Computed values

A neutral Co vacancy defect in intermetallic Fe4Co3Pd (Im-3m, #229) (32-atom cell) was studied in DFT-r2SCAN (remark: doubtful), where its total magnetic moment per cell equals 70.23 μB.